crystal  system  method  remark  transition-state energy relative to the separated reactants [eV]  largest Ea from a path minimum [eV]
amorphous HfO2 surface with an OH density of 6.7 nm⁻²  reaction O-H* + Si(nPr)Cl3 → O-Si(nPr)Cl2* + HCl (Si(nPr)Cl3 = trichloro(propyl)silane), surface cell area 1.19 nm²  rev-vdW-DF2//r2SCAN+rVV10  r2SCAN+rVV10 missed its lab check on barriers; a higher saddle may lie on the way; one patch of a glass that a learned potential made; other bonds change too; the saddle may be that of another motion  -0.35  0.82